Calculated properties

| compound | space group | method | result |
|---|---|---|---|
| tetragonal PdPt$_{4}$Sb$_{2}$ | P4/mmm | r2SCAN meta-GGA | first-neighbor distance r(Pt–Sb) 2.70 angstrom; first-neighbor distance r(Pd–Sb) 2.80 angstrom |
| monoclinic Cs$_{4}$AmO$_{4}$ | C2/m | r2SCAN meta-GGA | number of 5p electrons per cesium atom in filled states 5.9; normalized first moment of the occupied Cs 5p projected density of states about the VBM -9.83 eV; number of 6d electrons per americium atom in filled states 1.4; normalized first moment of the occupied Am 6d projected density of states about the VBM -3.21 eV; number of 5f electrons per americium atom in filled states 5.9; normalized first moment of the occupied Am 5f projected density of states about the VBM -1.52 eV |
| orthorhombic La$_{2}$Rh$_{2}$Pd | Immm | r2SCAN meta-GGA | atomic volume 21.6 Å³/atom |
| monoclinic CsSb$_{2}$F$_{11}$ | P2$_{1}$/c | r2SCAN meta-GGA | electron effective mass at 8° from the a axis 0.97 m_0; electron effective mass along b 1.0 m_0; electron effective mass at 8° from c* 1.0 m_0 |
| Al2SbSe4 | P4/nnc | r2SCAN+rVV10 | hole effective mass in the ab plane 2.4 m_0; hole effective mass along c 2.2 m_0 |
| monoclinic K$_{2}$ReF$_{7}$ | C2/c | r2SCAN meta-GGA | heat of formation -2.74 eV per atom |
| tetragonal BaCa$_{2}$MgCu | P4/mmm | r2SCAN meta-GGA | width of the energy range where the principal components of Re ε differ in sign 0.00 eV; mean imaginary part of the interband dielectric function from 800 to 2500 nm 29 |
| Pd2VTe3 | P21/m | r2SCAN+rVV10 | largest sphere-integrated spin magnetic moment 1.26 Bohr magnetons |